At the HSE06 ΔSCF on r²SCAN+rVV10 geometries level, a surface Zn atom (bonded to H and 3 O; 1.2 Å below the adsorbate-free surface's top heavy atom) beside reacted trisilylamine (split into H8NSi3 (on O and Zn) and H (on Zn)) on hydroxyl-terminated wurtzite ZnO(0001) with bridging OH at a surface density of 5.6 nm⁻² (θ = 0.92 nm⁻²) (remark: its lab check passed, but had no case like this; the slab has an unscreened polarization field; the slab's own field lowers the top's lines by roughly 0.2 eV against the substrate's; its calibration, in a metal, may not carry over; other products may be lower) shows a Zn 2p3/2 binding energy (referenced to the vacuum level of the adsorbate-free surface, calibrated to one measured line) of 1024.02 eV.